DFT results

When the (11-20) surface of Co2Ni3Cu2 (space group R3m) (5.0 Å film) is calculated with EAM (force field), the E_surf is 2.01 J/m2.
We ran SevenNet-0 (machine-learned potential) on a (100) slab of LaCuOSe (lanthanum copper oxyselenide) (space group P4/nmm) (thickness t = 8.1 Å) and found that its E_surf is 0.63 J/m2.
We ran PET-OMat-S (machine-learned potential) on a (010) slab of Si₂CGe (space group Cm) (thickness t = 3.5 Å) and found that its E_surf is 0.57 J/m2.
When the (10-10) surface of CsCdBr3 (space group P63/mmc) (19.8 Å film) is calculated with PET-OMat-S (machine-learned potential), the E_surf is 0.05 J/m2.
We ran DFT (r2SCAN) on a (110) slab of PtSn4-type IrSn₄ (thickness t = 8.5 Å) (remark: doubtful: it includes the strain energy of another functional's geometry) and found that its E_surf is 0.76 J/m2.
When a (11-20) slab of hexagonal cadmium sulphide (thickness t = 6.3 Å) is calculated with SevenNet-l3i5+D3(BJ) (machine-learned potential), the E_surf is 0.52 J/m2.
We ran r2SCAN+SOC on the (100) surface of LaAgAl3 (space group I4mm) (6.6 Å film) (remark: doubtful: it includes the strain energy of another functional's geometry) and found that its E_surf is 1.23 J/m2.
We ran DFT-PBE on the (001) surface of W2MoSi6 (space group C222) (19.8 Å film) (remark: doubtful: it includes the strain energy of another functional's geometry) and found that its E_surf is 2.01 J/m2.
When a (111) slab of antifluorite rubidium sulphide (space group Fm-3m) (thickness t = 13.6 Å) is calculated with PET-OMat-S (machine-learned potential), the E_surf is 0.15 J/m2.
We ran DFT-PBEsol on a (100) slab of HfTiN (space group Pmn2₁) (thickness t = 6.2 Å) and found that its E_surf is 2.70 J/m2.
When a (11-20) slab of SrPtZnGa (space group R3m) (thickness t = 8.7 Å) is calculated with DFT-PBEsol, the E_surf is 0.99 J/m2.
We ran DFT-PBEsol on a (11-20) slab of Sc₂TaNbN₄ (space group P-6m2) (thickness t = 7.7 Å) (remark: doubtful: it includes the strain energy of another functional's geometry) and found that its E_surf is 3.31 J/m2.
We ran PET-OMat-S (machine-learned potential) on a (100) slab of TiSe (titanium monoselenide) (space group Pnma) (thickness t = 6.4 Å) and found that its E_surf is 1.04 J/m2.
When a (311) slab of Rh (rhodium metal) (space group Fm-3m) (thickness t = 11.4 Å) is calculated with PET-MAD-S 1.6 (machine-learned potential), the E_surf is 2.63 J/m2.
When the (111) surface of Rh2P (space group Fm-3m) (19.0 Å film) is calculated with DFT-PBEsol, the E_surf is 1.82 J/m2.
When a (10-10) slab of Hf₂ZrCN₂ (space group P-3m1) (thickness t = 5.6 Å) is calculated with DFT-PBE (remark: doubtful: it includes the strain energy of another functional's geometry), the E_surf is 2.86 J/m2.
When a (001) slab of monoclinic zirconium dioxide (thickness t = 10.4 Å) is calculated with MACE-MPA-0+D3(BJ) (machine-learned potential), the E_surf is 1.49 J/m2. As measured, ZrO2 (monoclinic, P21/c) has a mean surface energy of 2.9 J/m² (surface enthalpy, hydrated surface, averaged over facets, calorimetry on nanoparticles).
When a (110) slab of Ge₂N₂O (space group Cmc2₁) (thickness t = 19.7 Å) is calculated with DFT-PBEsol, the E_surf is 1.41 J/m2.
We ran DFT-PBEsol on a (001) slab of SrMgO₂ (space group Pnma) (thickness t = 10.8 Å) and found that its E_surf is 1.18 J/m2.
We ran MACE-MPA-0 (machine-learned potential) on the (11-20) surface of MnCoS2 (space group R-3m) (5.3 Å film) and found that its E_surf is 0.53 J/m2.
We ran DFT-PBEsol on the (100) surface of CrNi3 (space group I4/mmm) (5.2 Å film) (remark: not the ground state) and found that its E_surf is 2.89 J/m2.
We ran DFT (LDA) on a (0001) slab of ScInO₃ (space group R-3) (thickness t = 19.1 Å) (remark: doubtful: it includes the strain energy of another functional's geometry) and found that its E_surf is 1.35 J/m2.
We ran DFT (r2SCAN) on a (010) slab of TaW₃Mo (space group Fmm2) (thickness t = 4.5 Å) and found that its E_surf is 3.17 J/m2.
We ran DFT-PBEsol on the (010) surface of LaSbO4 (space group Pbcn) (12.9 Å film) and found that its E_surf is 0.98 J/m2.
We ran DFT-PBE on a (11-20) slab of InGaNAs (space group P3m1) (thickness t = 7.4 Å) and found that its E_surf is -0.19 J/m2.
When a (001) slab of LaNbO₄ (lanthanum niobate) (space group I4₁/a) (thickness t = 8.8 Å) is calculated with PET-OMAD-S (machine-learned potential), the E_surf is 0.38 J/m2.
We ran DFT-PBEsol on the (010) surface of Li5AlO4 (space group Pmmn) (9.6 Å film) and found that its E_surf is 1.03 J/m2.
We ran SevenNet-l3i5+D3(BJ) (machine-learned potential) on the (100) surface of Ca2As (space group I4/mmm) (4.6 Å film) and found that its E_surf is 0.41 J/m2.
When a (110) slab of half-Heusler ScPdSb (space group F-43m) (thickness t = 8.9 Å) is calculated with DFT (r2SCAN), the E_surf is 1.32 J/m2.
We ran DFT-PBE on a (100) slab of RuCoNiCu (space group I-4m2) (thickness t = 7.1 Å) (remark: doubtful: it includes the strain energy of another functional's geometry) and found that its E_surf is 2.26 J/m2.
When a (111) slab of cubic silver(I) oxide (space group Pn-3m) (thickness t = 10.9 Å) is calculated with BLYP (remark: doubtful: it includes the strain energy of another functional's geometry), the E_surf is 0.34 J/m2.
When a (0001) slab of La₃Sc (space group P6₃/mmc) (thickness t = 8.5 Å) is calculated with DFT-PBE (remark: doubtful: it includes the strain energy of another functional's geometry), the E_surf is 0.82 J/m2.